Experimentally, KGaSnS4 (cubic, Pa-3) has a band gap of 2.1 eV. Calculations on KGaSnS4 [I-4] with TM yield a calculated smallest direct gap of 2.687 eV.
With hybrid DFT (HSE06), we obtain for Ti6N [P-31m] (remark: without LO-TO splitting) a top optical phonon of 560 cm⁻¹.
Calculations on MoCo2 [Immm] (+3% biaxial strain in the (001) plane, other dimensions held) with DFT (r2SCAN) yield a mean distance to the nearest neighbour of 2.555 Å, a shortest distance from Co to its first shell of neighbours of 2.555 Å and a longest distance from Co to its first shell of neighbours of 2.674 Å.
Calculations on Ta2PdAuAl2 [C2/m] with SevenNet-l3i5 (machine-learned potential) yield a bulk modulus of 180 GPa.